First-principles data

RPBE predicts that HfTa3C4 (Pm-3m) (+3% biaxial strain in the (111) plane) has a mean density of states in a window of roughly ±0.2 eV centred on E<sub>F</sub> of 0.301 states/eV per atom, a total energy per atom referenced to zero strain of 35.66 meV atom⁻¹ and an average of the two in-plane principal stresses (tension taken as positive) of 15.84 GPa.
GGA-PBEsol gives Ag<sub>2</sub>CuAl intermetallic (I-4m2) a mean density of states in a window of roughly ±0.2 eV centred on E<sub>F</sub> of 0.312 states/eV per atom and an average electron speed at the Fermi level of 9.998 10⁵ m/s.
RPBE predicts that tantalum vanadium fluoride (TaVF) (Cm) (ε<sub>biax</sub> = +2% in the (001) plane) has a mean density of states in a window of roughly ±0.2 eV centred on E<sub>F</sub> of 0.604 states/eV per atom and an average electron speed at the Fermi level of 3.410 10⁵ m/s.
SCAN gives CsCl-type ruthenium monosilicide a mean density of states in a window of roughly ±0.2 eV centred on E<sub>F</sub> of 0.113 states/eV per atom.
GGA-PBE predicts that BaAl2SnO6 (P4/mmm) (at 1.5 GPa) (remark: doubtful) has a mean density of states in a window of roughly ±0.2 eV centred on E<sub>F</sub> of 0.150 states/eV per atom.
r2SCAN+SOC predicts that a sheet of ReSeTe has a mean density of states in a window of roughly ±0.2 eV centred on E<sub>F</sub> of 0.590 states/eV per atom.
WC predicts that ordered PtNiGe<sub>0.5</sub>Si<sub>1.5</sub> (Pm) has a mean density of states in a window of roughly ±0.2 eV centred on E<sub>F</sub> of 0.261 states/eV per atom.
r2SCAN+SOC gives Fe2SSe (P-6m2) (at 4 GPa) a mean density of states in a window of roughly ±0.2 eV centred on E<sub>F</sub> of 0.838 states/eV per atom and an average electron speed at the Fermi level of 2.780 10⁵ m/s.
GGA-PBEsol gives ordered Si<sub>2</sub>Ge<sub>0.5</sub>Sn<sub>0.5</sub>C (Pm) a mean density of states in a window of roughly ±0.2 eV centred on E<sub>F</sub> of 0.262 states/eV per atom.
GGA-PBEsol gives a sheet of CrAsSe4 (-3% biaxial strain in its plane) a mean density of states in a window of roughly ±0.2 eV centred on E<sub>F</sub> of 0.464 states/eV per atom, a spin polarisation of the electronic states near the Fermi level of 38.81 %, a largest local spin magnetic moment μ<sub>spin</sub> of 2.314 μB, a total energy per atom referenced to zero strain of 20.40 meV atom⁻¹ and an avg. in-plane σ<sub>2D</sub> (tension > 0) of -3.183 N/m.
r2SCAN meta-GGA gives cesium silver fluoride (CsAgF<sub>3</sub>) (I4/mcm) (ε<sub>biax</sub> = +2.4% in the (001) plane) a mean density of states in a window of roughly ±0.2 eV centred on E<sub>F</sub> of 0.219 states/eV per atom, a total energy per atom referenced to zero strain of 2.138 meV atom⁻¹ and an average of the two in-plane principal stresses (tension taken as positive) of 1.144 GPa.
GGA-PBE gives gallium vanadium sulfide (GaVS<sub>4</sub>) (Cmmm) (remark: doubtful) a mean density of states in a window of roughly ±0.2 eV centred on E<sub>F</sub> of 0.389 states/eV per atom.
r2SCAN meta-GGA predicts that Hf<sub>4</sub>CN<sub>3</sub> (Cmmm) (ε<sub>biax</sub> = +0.5% in the (001) plane) has a mean density of states in a window of roughly ±0.2 eV centred on E<sub>F</sub> of 0.263 states/eV per atom.
r2SCAN+rVV10 gives Pt3CoGeSi3 (Pm) a mean density of states in a window of roughly ±0.2 eV centred on E<sub>F</sub> of 0.278 states/eV per atom.
GGA-PBE gives CuAl (P4/mmm) a mean density of states in a window of roughly ±0.2 eV centred on E<sub>F</sub> of 0.317 states/eV per atom.
GGA-PBEsol gives CsCl-type TiCo a mean density of states in a window of roughly ±0.2 eV centred on E<sub>F</sub> of 1.045 states/eV per atom, an average electron speed at the Fermi level of 3.250 10⁵ m/s and a largest local spin magnetic moment μ<sub>spin</sub> of 0.844 μB.
r2SCAN meta-GGA gives ZrTl intermetallic (P4/nmm) (lattice parameters set to ZrAg values) a mean density of states in a window of roughly ±0.2 eV centred on E<sub>F</sub> of 1.101 states/eV per atom and an average electron speed at the Fermi level of 3.165 10⁵ m/s.
GGA-PBEsol gives GaSbSeTe<sub>2</sub> (Imm2) (remark: doubtful) a mean density of states in a window of roughly ±0.2 eV centred on E<sub>F</sub> of 0.347 states/eV per atom.
DFT-LDA predicts that scandium cobalt carbide (Sc<sub>3</sub>CoC<sub>4</sub>) (Immm) (ε<sub>biax</sub> = -1% in the (001) plane) has a mean density of states in a window of roughly ±0.2 eV centred on E<sub>F</sub> of 0.398 states/eV per atom.
GGA-PBEsol predicts that HfTiNb2N4 (Pmm2) (+0.75% biaxial strain in the (001) plane) has a mean density of states in a window of roughly ±0.2 eV centred on E<sub>F</sub> of 0.428 states/eV per atom, a total energy per atom referenced to zero strain of 1.996 meV atom⁻¹ and an average of the two in-plane principal stresses (tension taken as positive) of 4.270 GPa.
GGA-PBEsol gives PrBi<sub>2</sub>O<sub>4</sub>Br (P4/mmm) a mean density of states in a window of roughly ±0.2 eV centred on E<sub>F</sub> of 1.051 states/eV per atom, a spin polarisation of the electronic states near the Fermi level of 97.12 % and a largest local spin magnetic moment μ<sub>spin</sub> of 1.758 μB.
rev-vdW-DF2 gives vanadium molybdenum carbide (VMoC) (P3m1) (ε<sub>biax</sub> = +0.5% in the (11-20) plane) a mean density of states in a window of roughly ±0.2 eV centred on E<sub>F</sub> of 0.504 states/eV per atom, an average electron speed at the Fermi level of 4.521 10⁵ m/s, a total energy per atom referenced to zero strain of 1.027 meV atom⁻¹ and an average of the two in-plane principal stresses (tension taken as positive) of 2.683 GPa.
GGA-PBEsol predicts that YPb<sub>3</sub> intermetallic (Pm-3m) has a mean density of states in a window of roughly ±0.2 eV centred on E<sub>F</sub> of 0.589 states/eV per atom, an average electron speed at the Fermi level of 6.485 10⁵ m/s, a polycrystalline shear modulus in the Voigt-Reuss-Hill approximation of 12.27 GPa, a Young's modulus E in the Hill approximation of 34.32 GPa, an elastic stiffness coefficient c<sub>11</sub> of 62.76 GPa and an elastic stiffness coefficient c<sub>12</sub> of 53.51 GPa.
DFT-LDA gives Ir<sub>3</sub>CoAl<sub>6</sub> intermetallic (P3m1) a mean density of states in a window of roughly ±0.2 eV centred on E<sub>F</sub> of 0.574 states/eV per atom.